Calculated properties

PBEsol predicts that Li4Cl3F (Pm-3m) (remark: doubtful: the cell and its end members may not have kept one structure) has a formation energy referenced to the Fm$\bar{3}$m phases of LiF and LiCl of 107.8 meV/atom.
PBEsol predicts that Li$_{2}$ClF (No. 123) has a formation energy referenced to the Fm$\bar{3}$m phases of LiF and LiCl of 170.3 meV/atom.